1. Al2Ga2PAs3 in Pm: vdW-DF-cx calculated band gap 1.38 eV
2. In4Al2P5Sb in No. 6, uniaxially strained by -1.5% along [001]: HSE06@PBE calculated smallest direct gap 1.061 eV